Computed values

formula & symmetry & case & functional & isotope shift of the harmonic wavenumber (¹³C in place of ¹²C at the defect's C) [cm-1] \\
\hline
diamond-cubic germanium & Fd-3m & Sb–C complex (Sb_Ge–C_Ge), at the measured lattice, charge +1, C3v symmetry, local vibrational mode: the 2nd highest of 2 & r2SCAN & -18.3 \\